DFT results

| Crystal | Space group | System | Theory | Result |
|---|---|---|---|---|
| In2Ga2STe5 | Cm | (0 1 0) surface plane, 8.3 Å thick | r2SCAN | surface energy 0.26 J/m2 |
| WIr3 | Pmmn | (0 0 1) surface plane, 9.6 Å thick | HSE06 | work function 5.21 eV |
| Ti2TaRu6Al3 | P-3m1 | (10-10) surface plane, 3.7 Å thick | PET-OMat-S (machine-learned potential) | surface energy 2.61 J/m2 |
| LiAlSiGeO6 | P2 | - | PBEsol | hole mass (harmonic mean over directions) 2.447 m_e; highest zone-centre vibration of the computed cell 1089 cm⁻¹ |
| NbSn2S4Se2 | C2/m | - | r2SCAN+D3(BJ) | mean spacing of the layers 5.959 Å |
| Cs3BAs2 | C2/c | (1 1 0) surface plane, 20.2 Å thick | PBEsol | ionization energy 2.61 eV |
| Ni3CuAl4 | Pmmm | germanium-on-aluminum substitution (GeAl) (next to 8 Ni), on 1 of 16 sublattice sites | optB88-vdW | density of states within about 0.4 eV of the Fermi level 0.321 states/eV per atom |
| Na3BrI2 | I4/mmm | (1 1 0) surface plane, 9.4 Å thick | HSE06 | ionization energy 6.76 eV |